First-principles data

Task: estimate the PBEsol result for Mg₂Zn₅O₇ (space group No. 160).
Answer: average volume per atom 11.9 Å³/atom

Q: What does MACE-MPA-0 (machine-learned potential) give for LaPt₂Si₂ (space group No. 139)?
A: The average volume per atom is 18.4 Å³/atom.